First-principles data

* α-cristobalite SiO2(101) with 4.9 single silanols per nm², reaction O-H* + BCl3 + pyridine → O-BCl2* + pyridine·HCl (first ligand exchange), 1.63 nm² cell: r2SCAN+rVV10 (remark: the saddle covers only a later part of the step) B-O distance at the transition state (a bond that the reaction forms) 1.35 Å, O-H distance at the transition state (a bond that the reaction breaks) 4.54 Å, B-Cl distance at the transition state (a bond that the reaction breaks) 2.36 Å